1T-stannic sulfide, (10-10)-plane biaxial strain: +0.8%; LDA; atomic volume: 22.0 Å^3/atom
RbLiCdS2 (I-4m2); r2SCAN; atomic volume: 24.4 Å^3/atom
HfZr2GeO8 (P2/m); MACE-MPA-0 (machine-learned potential); atomic volume: 12.3 Å^3/atom
WC-type hafnium monosulfide (P-6m2, #187), (11-20)-plane biaxial strain: -2.4%; MS2; atomic volume: 16.5 Å^3/atom
CaAg<sub>2</sub>Ga<sub>4</sub> (I4/mmm, #139); PET-MAD-S 1.6 (machine-learned potential); atomic volume: 19.0 Å^3/atom
Na<sub>2</sub>TlInBr<sub>4</sub> (P2/m, #10), uniaxial strain ε = +3% along [100]; LDA; atomic volume: 28.7 Å^3/atom
ZnIr2S4 (Fd-3m); r2SCAN; atomic volume: 17.8 Å^3/atom
Cu<sub>3</sub>Zn<sub>2</sub>Sb (P-3m1, #164); SevenNet-l3i5 (machine-learned potential); atomic volume: 15.4 Å^3/atom
YZrGe (P4/nmm, #129); r²SCAN+SOC; atomic volume: 23.2 Å^3/atom
Rb<sub>4</sub>ClBr<sub>3</sub> (Pm-3m, #221); HSE06; atomic volume: 41.1 Å^3/atom
BaAg2GaGe (I4mm); LDA+U; atomic volume: 21.6 Å^3/atom
Al<sub>4</sub>PN<sub>2</sub>Sb (P-4m2, #115); r2SCAN; atomic volume: 16.1 Å^3/atom
Zr<sub>2</sub>BiSb (R3m, #160), uniaxial strain ε = -2.25% along [0001]; PET-MAD-S 1.6 (machine-learned potential); atomic volume: 25.8 Å^3/atom
Ge$_2$MoSi$_2$Ta (Amm2); AM05; atomic volume: 14.5 Å^3/atom
LaBiGa<sub>2</sub>O<sub>6</sub> (R3, #146); r²SCAN+D3(BJ)-ATM; atomic volume: 11.8 Å^3/atom
La<sub>2</sub>C<sub>2</sub>N<sub>4</sub>IBr (Pm, #6); AM05; atomic volume: 17.5 Å^3/atom
GaAl<sub>3</sub>SbAs<sub>3</sub> (P3m1, #156); GFN1-xTB (tight binding); atomic volume: 23.2 Å^3/atom
Zr<sub>2</sub>AlN<sub>3</sub> (Immm, #71); HSE06; atomic volume: 10.8 Å^3/atom
Te<sub>2</sub>Se (R3m, #160), 1 GPa; PET-MAD-S 1.6+D3(BJ) (machine-learned potential); atomic volume: 29.7 Å^3/atom
BaSr<sub>2</sub>Ca<sub>3</sub> (P4/mmm, #123); HSE06; atomic volume: 52.2 Å^3/atom
CsCuSe (Cmcm), +1.2% uniaxial strain along [100]; r2SCAN; atomic volume: 37.0 Å^3/atom
Fe2Ge (P63/mmc); PET-OMat-S (machine-learned potential); atomic volume: 12.2 Å^3/atom
Na3TaSSe3 (R3m); r2SCAN; atomic volume: 44.1 Å^3/atom
La<sub>2</sub>Y<sub>2</sub>PSbBi<sub>2</sub> (P2/m, #10); HSE06; atomic volume: 31.2 Å^3/atom